Calculated properties

- initially clean NiSi(010) (Pnma setting, b the shortest axis) after adsorption of 21.3 F/nm², periodic surface cell, 1.13 nm² in area: r²SCAN+rVV10 (remark: a rebuilt layer, which a real surface needn't reach; from a provisional projection; the starting surface has a lower form) mean ICOHP before surface modification of the Si–Ni and Si–Si backbonds that stay unbroken (surface Si that binds 3 of the added F atoms) -2.16 eV, post-modification mean ICOHP of intact back-bonds to Ni and Si at surface Si sites with 3 added F -2.32 eV